According to DFT-r2SCAN, Sb substituting for Sn in Zr6PdSn2 (P31m) (1 in 6) has an average DOS within approximately ±0.4 eV of the Fermi level of 0.877 states/eV per atom.